a collision-limit estimate on ωB97M-V//PBE0-D3(BJ) with Lindemann falloff run on gas-phase reaction Ru(Me-amd)2(CO)2 → Ru(Me-amd)(CO)2 + Me-amd, Me-amd: N,N'-dimethylacetamidinate (remark: not checked against measurements) finished: log10 of an upper bound on the rate constant in s⁻¹ (300 °C, in 100 Pa of N2) = -6.1